{"compound": "TeMoO6", "system": "ultrathin sheet", "method": "DFT (PBEsol)", "remark": "without LO-TO splitting", "highest phonon wavenumber at q = 0 (without LO–TO splitting) [cm^-1]": 1025}